Within r2SCAN+rVV10, amorphous Hf<sub>0.51</sub>Al<sub>0.49</sub>O<sub>0.952</sub>N<sub>0.535</sub> (remark: a learned potential made the glass) is found to have a harmonic phonon specific heat at 500 K of 0.421 J/g·K and a harmonic phonon specific heat at 600 K of 0.439 J/g·K.

amorphous Zr60Nb40 oxide was studied in r2SCAN+rVV10 (remark: a learned potential made the glass; this method failed its lab check; its conductivities tend to be low), where its Allen-Feldman thermal conductivity at 300 K equals 0.963 W/m-K and its thermal diffusivity α at 300 K equals 0.396 mm²/s.

Within r2SCAN+rVV10, amorphous 77.5HfO<sub>2</sub>-15.6Al<sub>2</sub>O<sub>3</sub>-6.9ZrO<sub>2</sub> (mol%) (remark: a learned potential made the glass) is found to have a ρ of 8.03 g/cm³.

Within r2SCAN+rVV10, amorphous Ge<sub>6</sub>Te<sub>83</sub>Se<sub>11</sub> (remark: a learned potential made the glass; this method failed its lab check; its conductivities tend to be low) is found to have an Allen-Feldman thermal conductivity at 600 K of 0.140 W/m-K.